Calculated properties

Compound & Case & Theory & Remark & Energy difference between the substitutional Mo–vacancy pair on Ru sites and the most stable state of Mo there [eV] \\
\hline
Mo diffusion along the coincidence interface of Ru(0001) with Ta-terminated WC-type TaN(0001) & matched at 16:13 surface cells, rotated by 13.9°, TaN strained by 2.2% and 2.2% & GGA-PBEsol & the same calculation in r2SCAN missed its lab check; an idealized interface; metastable, as the host can rebuild around the defect & 1.54 \\